With rev-vdW-DF2, we obtain for O(ads) on Ru(0001) predosed with N to 5.9 atoms per nm² (simulation cell of 1.02 nm² in the surface plane) a nearest-neighbour O_ads–Ru_surf distance of 1.96 Å.